Calculated properties

Crystal; Space group; Case; Theory; Remark; Result
zinc-blende AlAs; F-43m; P on As's site, neutral, 1e20 defects/cm³; HSE06 (partly with r2SCAN force constants) + T-matrix and Boltzmann transport; the same calculation in r2SCAN missed its lab check; "mode-averaged phonon-defect scattering rate at ν = 0.5 THz 0.0056 ns⁻¹; mode-averaged phonon-defect scattering rate at ν = 1 THz 0.094 ns⁻¹; mode-averaged phonon-defect scattering rate at ν = 1.5 THz 0.53 ns⁻¹; mode-averaged phonon-defect scattering rate at ν = 2 THz 2.0 ns⁻¹; mode-averaged phonon-defect scattering rate at ν = 3 THz 18 ns⁻¹; mode-averaged phonon-defect scattering rate at ν = 4 THz 50 ns⁻¹"
gas-phase reaction Fe(CO)4(NH3) → Fe(CO)4 + NH3; -; -; ωB97M(2)//PBE0-D3(BJ); "this method missed its lab check; far from the other functionals; a ground state's spin is unsure"; bond dissociation energy at 298 K (as an enthalpy) 177.3 kJ/mol
formation of ring-opened BBB* from cyclo[BBB]* on ruthenium (10-15); -; -; RPBE//rev-vdW-DF2; not checked against measurements; ΔE of reaction with adsorbates at infinite separation -0.73 eV
cubic CdTe; F-43m, cubic; Frank partial of vacancy type, (111) stacking fault bounded by 1/3⟨111⟩ partials running along ⟨110⟩, minimum-energy core found, arrayed dipoles with a core-to-core spacing of 22 Å; dielectric-dependent r2SCAN hybrid on r2SCAN geometries; "not checked against measurements; a split core, whose energy depends on the cell"; average line energy of the Cd- and Te-terminated dislocation cores, sum of core, elastic strain and fault terms 0.580 eV/Å
pre-reaction complex in the gas-phase reaction of C6H5NH2 with cyclo[OSiH2OSiH2] to give C6H5NHSiH2OSiH2OH; -; "singlet; second reactant: a molecular model of a siloxane ring of two Si; surface modeled: silica"; ωB97M-V//ωB97X-D3(BJ); not checked against measurements; ΔH(298 K) relative to separated reactants -38.5 kJ/mol
monoclinic HfZrO4; P21, monoclinic; Si at the O position (Si_O), ordered alloy, Wyckoff position 2a, neighbors: 2 Zr + 1 Hf + 1 O, mean distance 2.21 Å; DD-RSH-CAM; -; "trap level Et − Ev (0/2-) 5.29 eV; trap depth Ec − Et (0/2-) 1.45 eV"
gas-phase reaction Zr(NMe2)3(OCH2CF3) → Zr(NMe2)3 + OCH2CF3; -; -; PBE0-D3(BJ); not checked against measurements; "bond dissociation energy at 298 K (as an enthalpy) 479.2 kJ/mol; reaction entropy at a temperature of 298 K and a pressure of 1 bar 183 J/(mol K)"
reaction 7/6 [Al(N(CH3)2)3]2(g) + TiCl4(g) → TiAl(s) + 4/3 AlCl3(g) + 7/2 HN(CH3)2(g) + 7/2 CH3NCH2(g); -; -; RPBE//rev-vdW-DF2; this method missed its lab check, putting depositions too far uphill; "reaction energy from total electronic energies 5.23 eV; ΔrG at 200 °C, pi = 1 bar for every gas -0.22 eV; ΔrG at 300 °C, pi = 1 bar for every gas -1.26 eV; ΔrG at 400 °C, pi = 1 bar for every gas -2.29 eV"
2H-WS2 (P63/mmc) substitutionally doped with arsenic to 3.7×10²⁰ cm⁻³ (1% of the sulfur sites); -; bulk layered material, ordered neutral dopants, lattice constants fixed at pristine r2SCAN+rVV10 values, SOC neglected; TASK on r2SCAN+rVV10 geometries; not checked against measurements; "Fermi level depth below the valence band maximum (undoped host, rigid-band approximation, same hole concentration) 0.280 eV; rigid-band density of states at the Fermi level of the undoped host at the same hole concentration 2e+21 per eV per cm³"
vacant O site near the interface of orthorhombic-phase Hf0.5Zr0.5O2(100) on amorphous SiO2; -; 1.8 Å into the orthorhombic Hf0.5Zr0.5O2 from interface 2, total charge +1, reaction: H in the O vacancy → the vacancy + H on a nearby anion; DFT-HSE06; "one path at one site in one model; an end point may not be fully relaxed; may include a change elsewhere in the stack; the path dips below its start; not checked against measurements"; "Ea (forward) 2.09 eV; reaction energy, ΔE 1.11 eV"
the reaction SiI3OC(CH3)(CHC(CH3)(O))* → acac* + SiI3* on Ni/Si-terminated NiSi(111); -; acac: acetylacetonate; harmonic transition-state theory on optB88-vdW//rev-vdW-DF2; "the same calculation in rev-vdW-DF2 missed its lab check on barriers; only an estimate, as no saddle converged"; "lg(k_rev/s⁻¹) at 300 °C, site-normalised, unit coverages -1.3; log10 of the reaction probability per gas-surface collision at 300 °C 0.0"
Si-terminated NiSi2(111) slab with Zr substituted at one Si site 1.4 Å below the surface; -; -; RPBE on rescaled rev-vdW-DF2 geometries; "the same calculation in rev-vdW-DF2 missed its lab check on pure metals; a host atom moved far off its site"; "reaction energy ΔE for host + Zr(s) → Zr-substituted host + Si(s) 0.36 eV; energy of the impurity at this site relative to the same kind of site 4.6 Å deep (negative means more stable here) 0.23 eV"
rhombohedral BaTiO3; -; As at the O position (As_O); DD-RSH-CAM; "an unsure finite-size correction; this method missed its lab check"; "trap level Et − Ev (5+/3+) 2.45 eV; trap depth Ec − Et (5+/3+) 2.85 eV"
hydroxylated (-111)-oriented monoclinic HfO2 surface with 2.3 × 10¹⁴ terminal and 2.3 × 10¹⁴ bridging OH per cm²; -; "band of the skeletal bend at C bonded to C and two O (mixed with the skeletal bend at C bonded to C and three F; the lower in wavenumber of 2 such; one mode per cell) at the reacting site after the step OH* + CF3COOH → O2CCF3* + H2O, cell covering 1.3 square nanometres"; rev-vdW-DF2; "such values missed their lab check in r2SCAN+rVV10; the product may have lower forms"; harmonic vibrational wavenumber ν̃ 769 cm-1
a-InGaZnO (In:Ga:Zn = 4:2:3); -; "Zn atom (bonded to 4 O; 3.28 Å from the defect) at an O vacancy holding two H (charge +2; as one H on metal and a hydroxyl; the missing O was bonded to 4 In; nearest metals In at 2.1 Å, In at 2.3 Å, In at 2.6 Å, In at 2.6 Å and In at 3.3 Å)"; DFT-r2SCAN; "not checked against measurements; a learned potential made the glass; without the cell's charged background, about 0.2 eV higher per unit of positive charge; with the core hole its sign may differ"; "Zn 1s binding energy shift in the initial-state approximation, relative to the Zn mean in the pristine film 0.04 eV; change in the atom's initial-state Zn 1s binding energy on introducing the defect -0.03 eV"
noncrystalline SiO2 with a surface Si-CH3 concentration of 4.1 per nm²; -; reaction aniline → NHPh* + H* (by N-H scission, opening one of the surface's Si-O bonds), cell footprint 1.45 nm²; r2SCAN+rVV10; "one patch of a glass that a learned potential made; the saddle covers only part of the step; the slab may have a lower form"; "Bader partial charge on the reacting Si atom in the transition-state structure 3.32 e; Bader partial charge on the reacting O atom in the transition-state structure -1.56 e; Bader partial charge on the reacting N atom in the transition-state structure -1.48 e; Bader partial charge on the reacting H atom in the transition-state structure 0.61 e"
layer of H adatoms on the Si-terminated C49-TiSi2(021) surface (a < c < b setting); -; 1.36 nm² of surface per periodic cell; r2SCAN+rVV10//rev-vdW-DF2; "not checked against measurements; the surface itself rearranges"; "mean energy of formation per adsorbate from H2(g) at 22.1 per nm² -0.15 eV; mean energy of formation per adsorbate from H2(g) at 23.6 per nm² -0.12 eV"
amorphous Al2O3 with 7.2 OH per nm²; -; reaction O-H* + HfCpCl3 → O-Hf(C5H5)Cl2* + HCl (HfCpCl3 = trichloro(cyclopentadienyl)hafnium), 1.11 nm² cell, gas at 10 Pa; transition-state theory on rev-vdW-DF2//r2SCAN+rVV10; "this method missed its lab check on sticking probabilities; a higher saddle may lie on the way; a lower path may exist; includes a surface proton's move; one patch of a glass that a learned potential made; other bonds change too; the slab has a lower form; with estimated vibrations"; "Ea(from adsorbed state, 250 °C) in the Arrhenius rate law 0.68 eV; log10 of the forward rate constant from the adsorbed state (s⁻¹) at 250 °C 7.0"
substitutional N on the O site in amorphous In-Ga-O (In:Ga = 3:1); -; O site originally coordinated by Ga (1.97 Å) and three In (2.12, 2.19, 2.32 Å), EF at the CBM, referenced to ½N2 and ½O2; DD-PBE0; "a learned potential made the glass; not checked against measurements, and a related check on crystals missed; a single hole may be bound too weakly; one site in one model"; formation energy at charge 0 4.93 eV
InGaZnO4 in the amorphous phase; -; "Ga atom (bonded to 4 O; 2.77 Å from the defect) at an O vacancy holding one H (charge +1; as H on metal; the missing O was bonded to 1 In, 2 Ga and 1 Zn; nearest metals Ga at 1.9 Å, Zn at 2.1 Å, In at 2.3 Å, Ga at 2.5 Å and Ga at 2.9 Å)"; DFT-r2SCAN; "not checked against measurements; a learned potential made the glass; without the cell's charged background, about 0.2 eV higher per unit of positive charge; with the core hole its sign may differ"; "Ga 1s binding energy shift in the initial-state approximation, relative to the Ga mean in the pristine film 0.02 eV; change in the atom's initial-state Ga 1s binding energy on introducing the defect 0.07 eV"
one added water molecule (whole or as two hydroxyls) in amorphous In-Ga-Zn oxide (In:Ga:Zn = 4:1:1); -; at a site beside a void where it rests at charge 0 as two hydroxyls, with O bonded to In at 2.29 Å, In at 2.30 Å, In at 2.36 Å, and O bonded to In at 2.16 Å, In at 2.26 Å, In at 2.29 Å; DFT-HSE06; "a learned potential made the glass; not checked against measurements, and a related check on crystals missed; one site in one model; includes a lasting rearrangement of the glass"; energy of two hydroxyls relative to the intact molecule -0.65 eV
gas-phase reaction Zr(N(CH3)2)3Cp → Zr(CH3NCH2)(N(CH3)2)Cp + HN(CH3)2; -; -; optB88-vdW//PBE0-D3(BJ); not checked against measurements; ΔHr(T = 298 K) 208.4 kJ/mol
β-Si3N4; -; complex of P at the Si position and an interstitial H atom (P_Si–H_i), spin magnetic moments of 1 and 0 μB in charge states -1 and -2, respectively; DD-r2SCAN; "it has rearranged away from the named sites; one charge is never the lowest (negative U); such values missed their lab check"; "structural relaxation energy of the q = -1 state from the atomic positions of the q = -2 state 1.34 eV; electron–phonon coupling strength (Huang–Rhys factor) in charge state -1, from the geometry of charge state -2 26; effective mode energy in charge state -1, one-dimensional -1/-2 configuration coordinate 46 meV; structural relaxation energy of the q = -2 state from the atomic positions of the q = -1 state 1.26 eV; electron–phonon coupling strength (Huang–Rhys factor) in charge state -2, from the geometry of charge state -1 21; effective mode energy in charge state -2, one-dimensional -1/-2 configuration coordinate 53 meV"
Ge-doped InP (F-43m, 6.25% of In sites substituted, 1.2×10²¹ cm⁻³); -; dopants: neutral and periodic, lattice: undoped r2SCAN+rVV10, site symmetry: -43m; DFT-r2SCAN; not checked against measurements; "mean Ge nearest-neighbour bond length 2.448 Å; distance of Ge from the ideal lattice position 0.00 Å; mean radius R1 of the replaced atom's first coordination shell in the dopant-free host 2.549 Å"